Calculated properties

Co (0001), bare, reaction C4H7O* + H2 → butanal + H* at a full inhibitor layer of butanal (bound by butanal → C4H7O* + ½ H2; 6.1 per nm²), 1.47 nm² supercell
functional: rev-vdW-DF2//r²SCAN+rVV10
remark: r2SCAN+rVV10 missed its lab check on layers' densities and losses; the reference surface relaxed to a lower form; the surface rearranged as it relaxed
reaction energy to the fully separated products, referenced to the separated reactants: 0.03 eV
net reaction energy with reactants and products at infinite separation and the surface annealed: -0.01 eV

a-SiO2 surface covered with fluorine at 4.1 atoms/nm², reaction F* + Hf(MeCp)2Me(OMe) → OMe* + Hf(MeCp)2MeF (Hf(MeCp)2Me(OMe) = methoxo(methyl)bis(methylcyclopentadienyl)hafnium), 1.45 nm² supercell
functional: ωB97M-V//r²SCAN+rVV10
remark: not checked against measurements; one patch of a glass that a learned potential made; the slab has a lower form
ΔE_rxn (separated reactants → adsorbed products): -1.00 eV
reaction energy to the fully separated products, referenced to the separated reactants: -0.26 eV
by-product desorption energy: 0.74 eV

a-Si3N4 surface bearing 4.3 NH2 groups and 4.3 NH groups per nm², reaction N-H* + Ru(EtCp)(NC4H4) → N-Ru(EtCp)* + pyrrole (Ru(EtCp)(NC4H4) = (ethylcyclopentadienyl)(pyrrolyl)ruthenium), 1.16 nm² supercell
functional: HSE06-D3(BJ)//r²SCAN+rVV10
remark: not checked against measurements; its edge-sharing tetrahedra may be unusually reactive; one patch of a glass that a learned potential made; the slab has a lower form
net reaction energy with reactants and products at infinite separation and the surface annealed: 0.66 eV

TiN(111) with θ(O) = 1 at the next N sites and θ(H) = 1/3 on top of the O, reaction O-H* + Ru(dmbd)(CO)3 → O-Ru(CO)3(dmbd·H)* (Ru(dmbd)(CO)3 = tricarbonyl(2,3-dimethylbutadiene)ruthenium), 0.93 nm² supercell
functional: RPBE//r²SCAN+rVV10
remark: not checked against measurements
ΔE_rxn (separated reactants → adsorbed products): 1.83 eV

Cu (111), bare, reaction RuO4 → RuO3* + O* at a full inhibitor layer of 1-octanethiol (bound by OctSH → C8H17S* + ½ H2; 6.1 per nm²), 1.48 nm² supercell
functional: r²SCAN+rVV10
remark: not checked against measurements
ΔE_rxn (separated reactants → adsorbed products): -0.94 eV

amorphous Al2O3 with 7.2 F per nm², reaction F* + HfCl4 → Cl* + HfFCl3 at a full inhibitor layer of aniline (bound by aniline → aniline*; 0.9 per nm²), 1.11 nm² cell
functional: r²SCAN+rVV10
remark: not checked against measurements; in the adsorbed product the ligand only bridges to the surface; one patch of a glass that a learned potential made; the slab has a lower form
ΔE_rxn (separated reactants → adsorbed products): -1.42 eV

W (110), bare, reaction WF6 → WF5* + F* at a full inhibitor layer of acetic acid (bound by AcOH → C2H3O2* + ½ H2; 7.4 per nm²), less one molecule per cell,, 1.48 nm² supercell
functional: r²SCAN+rVV10
remark: not checked against measurements; the inhibitors move aside, over an unknown barrier
ΔE_rxn (separated reactants → adsorbed products): -0.13 eV

wurtzite-phase ZnO(0001) hydroxylated to a coverage of 5.6 bridge-bonded OH per nm², reaction RuCp2 → Ru(C5H5)* + C5H5* (RuCp2 = bis(cyclopentadienyl)ruthenium), 1.08 nm² supercell
functional: optB88-vdW//r²SCAN+rVV10
remark: not checked against measurements; the polar slab has an unscreened field
ΔE_rxn (separated reactants → adsorbed products): 0.52 eV

Pt (111), bare, reaction [C4H10O3P]* + Ru(tmm)(CO)3 → [C4H10O3P]Ru(tmm)(CO)2* + CO (Ru(tmm)(CO)3 = tricarbonyl(trimethylenemethane)ruthenium) at a full inhibitor layer of butylphosphonic acid (bound by BuPO3H2 → PC4H10O3* + ½ H2; 4.8 per nm²), less one molecule per cell,, 1.67 nm² supercell
functional: rev-vdW-DF2//r²SCAN+rVV10
remark: not checked against measurements; the reference layer relaxed to a lower form
ΔE_rxn (separated reactants → adsorbed products): 0.94 eV
reaction energy to the fully separated products, referenced to the separated reactants: 1.16 eV

rutile SnO2(110) with 4.7 nm⁻² terminal OH and 4.7 nm⁻² bridging OH, reaction O-[C3H9Si]* + Hf(NMe2)4 → O-Hf(NMe2)3* + [C3H9Si]NMe2 (Hf(NMe2)4 = tetrakis(dimethylamido)hafnium) at a full inhibitor layer of (dimethylamino)trimethylsilane (bound by SiMe3(NMe2) + H* → SiC3H9* + C2H7N; 2.3 per nm²), less one molecule per cell,, 1.29 nm² supercell
functional: optB88-vdW//r²SCAN+rVV10
remark: not checked against measurements; other bonds change too; sensitive to the slab's thickness
ΔE_rxn (separated reactants → adsorbed products): -1.46 eV
reaction energy to the fully separated products, referenced to the separated reactants: -1.30 eV

(110)-oriented silicon terminated with one hydrogen per topmost surface atom, reaction Si3H8 → SiH(SiH3)2* + H* (opening one of the surface's Si-Si bonds), 1.25 nm² supercell
functional: ωB97M-V//r²SCAN+rVV10
remark: not checked against measurements
ΔE_rxn (separated reactants → adsorbed products): 0.55 eV

amorphous HfO2 surface with an OH density of 6.7 nm⁻² and chemisorbed O-Ru(EtCp)* formed when Ru(EtCp)(dmpd) reacts at O-H* and releases Hdmpd, reaction Ru(EtCp)* + H2 → RuH* + EtCpH, 1.19 nm² supercell
functional: optB88-vdW//r²SCAN+rVV10
remark: not checked against measurements; one patch of a glass that a learned potential made; the reference surface relaxed to a lower form
reaction energy to the fully separated products, referenced to the separated reactants: 2.96 eV
net reaction energy with reactants and products at infinite separation and the surface annealed: 2.54 eV

amorphous Si2N2O functionalized with NH2 at 1.7/nm², OH at 3.4/nm² and NH at 3.4/nm², reaction O-[C3H9Si]* + Hf(NMe2)4 → O-Hf(NMe2)3* + [C3H9Si]NMe2 (Hf(NMe2)4 = tetrakis(dimethylamido)hafnium) at a full inhibitor layer of (dimethylamino)trimethylsilane (bound by SiMe3(NMe2) + H* → SiC3H9* + C2H7N; 2.5 per nm²), 1.18 nm² supercell
functional: optB88-vdW//r²SCAN+rVV10
remark: not checked against measurements; its edge-sharing tetrahedra may be unusually reactive; one patch of a glass that a learned potential made; the slab has a lower form
ΔE_rxn (separated reactants → adsorbed products): 1.21 eV
reaction energy to the fully separated products, referenced to the separated reactants: -0.31 eV

Mo (110), bare, reaction ZnEt2 → ZnEt* + Et* (ZnEt2 = diethylzinc) at a full inhibitor layer of butanethiol (bound by BuSH → C4H9S* + ½ H2; 5.9 per nm²), less one molecule per cell,, 1.54 nm² supercell
functional: r²SCAN+rVV10
remark: not checked against measurements
ΔE_rxn (separated reactants → adsorbed products): -1.59 eV

amorphous MoO3 with 4.1 OH per nm² (a model of molybdenum's native oxide), reaction O-H* + Ru(EtCp)2 → O-Ru(EtCp)* + EtCpH (Ru(EtCp)2 = bis(ethylcyclopentadienyl)ruthenium) at a full inhibitor layer of aniline (bound by aniline + OH* → C6H6N* + H2O; 2.7 per nm²), less one molecule per cell,, 1.46 nm² cell
functional: r²SCAN+rVV10
remark: not checked against measurements; one patch of a glass that a learned potential made
reaction energy to the fully separated products, referenced to the separated reactants: 1.24 eV

Si0.5Ge0.5(100), with OH on each dimer's Si and H on its Ge, on alternate sides of the row, reaction O-H* + Hf(NMe2)4 → O-Hf(NMe2)3* + HNMe2 (Hf(NMe2)4 = tetrakis(dimethylamido)hafnium) at a full inhibitor layer of (dimethylamino)trimethylsilane (bound by SiMe3(NMe2) + H* → SiC3H9* + C2H7N; 3.3 per nm²), less one molecule per cell,, 1.22 nm² cell
functional: optB88-vdW//r²SCAN+rVV10
remark: not checked against measurements; one random arrangement of the alloy
ΔE_rxn (separated reactants → adsorbed products): -1.32 eV
reaction energy to the fully separated products, referenced to the separated reactants: -1.45 eV

Ge(100)-(2×1), with one H on each dimer atom, reaction AsH3 → AsH2* + H*, 1.28 nm² cell
functional: HSE06-D3(BJ)//r²SCAN+rVV10
remark: not checked against measurements
ΔE_rxn (separated reactants → adsorbed products): 0.24 eV

Cu2O(100) with 5.6 bridging OH per nm² (a model of copper's native oxide), reaction HfCl4 → HfCl3* + Cl* at a full inhibitor layer of 3-hexyne (bound by hexyne + H* → C6H11*; 2.8 per nm²), 1.43 nm² cell
functional: HSE06-D3(BJ)//r²SCAN+rVV10
remark: not checked against measurements; in the adsorbed product the ligand only bridges to the surface
ΔE_rxn (separated reactants → adsorbed products): -1.70 eV

Ru (0001), bare, reaction CH3O3S* + H2O → MeSO3H + OH* at a full inhibitor layer of methanesulfonic acid (bound by MeSO3H → CH3SO3* + ½ H2; 5.7 per nm²), 1.57 nm² supercell
functional: optB88-vdW//r²SCAN+rVV10
remark: r2SCAN+rVV10 missed its lab check on layers' densities and losses; the reference surface relaxed to a lower form
ΔE_rxn (separated reactants → adsorbed products): 0.12 eV
reaction energy to the fully separated products, referenced to the separated reactants: 1.34 eV
by-product desorption energy: 1.21 eV

hydroxylated m-ZrO2(-111) with 4.5 × 10¹⁴ bridging OH/cm², reaction MoCl5 → MoCl4* + Cl* at a full inhibitor layer of butanal (bound by butanal + H* → C4H9O*; 3.0 per nm²), less one molecule per cell,, 1.33 nm² supercell
functional: r²SCAN+rVV10
remark: not checked against measurements; in the adsorbed product the ligand only bridges to the surface; other bonds change too
ΔE_rxn (separated reactants → adsorbed products): -3.31 eV

bare NiAl(110) surface, reaction Ru(EtCp)2 → C14H17Ru* + H* (by C-H scission; Ru(EtCp)2 = bis(ethylcyclopentadienyl)ruthenium), 0.92 nm² supercell
functional: r²SCAN+rVV10
remark: not checked against measurements
ΔE_rxn (separated reactants → adsorbed products): -0.47 eV

clean c-TaN(100), distorted, reaction [C2H6N]* + HfCl4 → Cl* + [C2H6N]HfCl3 at a full inhibitor layer of bis(dimethylamino)dimethylsilane (bound by SiMe2(NMe2)2 → SiC4H12N* + C2H6N*; 1.3 per nm²), 1.54 nm² supercell
functional: rev-vdW-DF2//r²SCAN+rVV10
remark: not checked against measurements; its electronic state is in doubt; the ideal slab's distortion is peculiar to this cell
reaction energy to the fully separated products, referenced to the separated reactants: -0.33 eV

wurtzite CoO(0001) with 5.7 bridging OH per nm² (a model of cobalt's native oxide), carrying the product of O-H* + Mo(NMe2)4 → O-Mo(NMe2)3* + HNMe2, reaction Mo(NMe2)3* + H2 → MoH(NMe2)2* + HNMe2, 1.40 nm² supercell
functional: rev-vdW-DF2//r²SCAN+rVV10
remark: not checked against measurements; its electronic state is in doubt; the precursor's own reaction is doubtful; the reference surface relaxed to a lower form; this method nearly closes the oxide's gap
reaction energy to the fully separated products, referenced to the separated reactants: 0.40 eV

La2O3(0001) (hexagonal, hydroxylated, 10.0 OH/nm²), reaction O-H* + HfCl4 → O-HfCl3* + HCl at a full inhibitor layer of aniline (bound by aniline + OH* → C6H6N* + H2O; 3.3 per nm²), 1.20 nm² supercell
functional: r²SCAN+rVV10
remark: not checked against measurements; the slab has a lower form; the surface has many forms, and lower ones may exist
reaction energy to the fully separated products, referenced to the separated reactants: 0.97 eV